## LuBi3O6 in R-3
r2SCAN results
bulk modulus: 60 GPa

## Ge3SiO8 in C2/m, (001) surface
r2SCAN results
surface energy: 1.21 J/m²

## Zn4B6O12Te in I-43m
r2SCAN results
energy of formation: -2.20 eV per atom

## GdAg14Cd6InSn6Te14Se14 in P1
r2SCAN+rVV10 results
remark: the magnetic order is undecided
largest atomic moment: 6.97 μB
magnetisation: 0.05 T
lead of parallel spins over the best other order: 0.0 meV per magnetic atom

## TiB2 in I41/amd, isolated Cu impurity
r2SCAN results
heat of solution of Cu: 2.25 eV
heat of solution of Cu at saturation: 2.29 eV
change of volume by one atom of Cu: 9.3 Å³
excess of the heat at saturation over that from the element: 0.04 eV

## Na3Bi2O6 in P2/c
r2SCAN results
calculated least direct gap: 0.75 eV

## RbK2Sc9Te12 in P-31m
r2SCAN+rVV10 results
density: 4.99 g/cm³
energy above competing phases: 5 meV/atom
cohesive energy: 4.36 eV/atom
states at Fermi level: 0.39 per eV per atom

## Ag2TeO4 in Fd-3m
r2SCAN results
shear modulus: 12 GPa
Young's modulus: 34 GPa